tungsten monocarbide (space group P-6m2, #187), Br_i center, Br takes a site of C and pushes that atom out, under 1 bar of Br2, if no compound forms
functional: RPBE on rescaled r²SCAN geometries
remark: not checked against measurements; the small cell strains the interstitial, raising its energy
log10 of the bromine solubility (atoms per host atom) at 100 °C: -152.6
log10 of the bromine solubility (atoms per host atom) at 400 °C: -86.7
log10 of the bromine solubility (atoms per host atom) at 800 °C: -56.1

aluminium (space group Fm-3m, #225), Br_i center, under 1 bar of Br2, if no compound forms
functional: RPBE on rescaled r²SCAN geometries
remark: not checked against measurements; the small cell strains the interstitial, raising its energy
log10 of the bromine solubility (atoms per host atom) at 100 °C: -65.7
log10 of the bromine solubility (atoms per host atom) at 400 °C: -38.4
log10 of the bromine solubility (atoms per host atom) at 800 °C: -25.7